crystal & symmetry & functional & remark & energy per atom referenced to the R3m structure [meV/atom] \\
\hline
orthorhombic BSe & Fmm2, orthorhombic & HSE06 & doubtful: it includes the strain energy of another functional's geometry & -0.25 \\
2H-NbS$_{2}$ & P6$_{3}$/mmc, hexagonal & PET-OMAD-S (machine-learned potential) & doubtful: it includes the strain energy of another functional's geometry & -8.12 \\
hexagonal NiPdSiSr & P-6m2, hexagonal & SCAN & doubtful: it includes the strain energy of another functional's geometry & 0.17 \\